DFT-HSE06 predicts that the (110) surface of monoclinic V6C5 [C2/m] (8.4 Å film) has a theoretical Eg of 0.00 eV. Experimentally, bulk V6C5 (phase not stated) has a band gap of 0 eV (metallic, no gap). mBEEF gives CaTlSbCl₆ (11-20) [P312] (film 10.5 angstroms in thickness) a VBM depth below vacuum of 7.19 eV.